DFT results

At the r²SCAN+rVV10 level, Cu₂RhZr (114) [I4/mmm, tetragonal] shows a surface energy σ of 2.3 J/m2.